HSE06 on r2SCAN geometries run on amorphous indium gallium zinc oxide with an atomic ratio of In:Ga:Zn = 3:2:1, In atom (bonded to 5 O; 3.50 Å from the defect) at an O vacancy (charge +2; the missing O was bonded to 1 In and 2 Ga; nearest metals Ga at 1.7 Å, In at 2.3 Å, Ga at 2.9 Å, Ga at 3.0 Å and In at 3.5 Å) (remark: such values missed their lab check, which had only other elements; a learned potential made the glass) finished: quadrupole coupling C_Q of ¹¹⁵In = -93 MHz
PBEsol run on Co substituting for W at the coincidence interface of tetragonal WSi2(110) with Ti-terminated TiN(111), one solute atom per 0.71 nm², matched at 4:9 surface cells, rotated by 0.2°, TiN strained by 1.2% and 0.4% (remark: the same calculation in r2SCAN missed its lab check; an idealized interface, with no sites tried inside the TiN; the conductor would break within itself first) finished: Rice-Wang change in the work of separation per solute atom (negative if embrittling) (solute on the WSi2 fracture surface) = -0.64 eV
ωB97X-D3(BJ) run on reactant complex of the gas-phase abstraction Ir(Me-amd)(CO)2 + CH3 → Ir(CH3NC(CH3)NCH2)(CO)2 + CH4, doublet; Me-amd: N,N'-dimethylacetamidinate finished: entropy at 298 K and 1 bar relative to the separated reactants = -95.7 J/(mol K), total Hirshfeld charge on the first reactant's atoms = 0.00 e, net spin population on the first reactant's atoms = 0.03
LAK on r2SCAN geometries run on amorphous Ga-Zn oxide (Ga:Zn = 1:2), O atom (bonded to 1 Ga and 2 Zn; 3.57 Å from the defect) at an O vacancy holding two H (charge +2; as one H on metal and a hydroxyl; the missing O was bonded to 1 Ga and 3 Zn; nearest metals Ga at 1.7 Å, Zn at 2.3 Å, Zn at 2.8 Å, Zn at 3.0 Å and Zn at 3.4 Å) (remark: such values missed their lab check; a learned potential made the glass) finished: quadrupole coupling C_Q of ¹⁷O = -3.32 MHz
r2SCAN+rVV10 run on Pd_6 on ML 1T-HfS2, most stable structure located, not reacted with the substrate (remark: this method missed its lab check; a larger cell may hold a lower, longer shape; rests on an intact structure that is metastable against reacting with the surface) finished: energy to split into adsorbed clusters of 4 and 2 atoms = 0.00 eV
PBEsol ΔSCF on r2SCAN+rVV10 geometries run on fluorinated monoclinic HfO2(001), with 7.6 bridging F per nm², surface O atom (bonded to 2 Hf, and to Si of the adsorbate; 0.1 Å below the adsorbate-free surface's top heavy atom) beside reacted SiF4 (split into F3Si (on Hf and O) and F (on Hf)), coverage 0.95 per nm² (remark: its lab check passed, but had no case like this; one of several forms of this termination; the surface is metastable, as it has a lower form; other products may be lower) finished: core-level O 1s binding energy (from the vacuum level of the adsorbate-free surface, calibrated to one measured line) = 538.11 eV, core-level O 1s binding-energy shift (relative to the substrate's own line) = 1.60 eV
rev-vdW-DF2 run on solid C4HF10Sb (SMILES FC(F)(F)[C](F)(F)[SbH][C](F)(F)C(F)(F)F), molecular solid, space group P21/c, 4 f.u. per primitive cell, ordered approximation to the disordered crystal (remark: this method missed its lab check on differences between like compounds; probably too high, as the crystal has no thermal expansion or disorder) finished: sublimation entropy at 298 K and 1 bar = 200 J/(mol K)
HSE06 run on a Ga vacancy near the interface of Al2O3 on In0.5Ga0.5As(110), 5.0 Å into the In0.5Ga0.5As from interface 1, the upper (110) face of In0.5Ga0.5As against Al2O3, at a site bonded to 4 As (remark: one site in one model) finished: net spin moment (charge state -2) = 1 μB, shortest distance across the vacancy, As-As (charge state -2) = 3.56 Å, largest Hirshfeld spin of one atom, on As (charge state -2) = 0.53 μB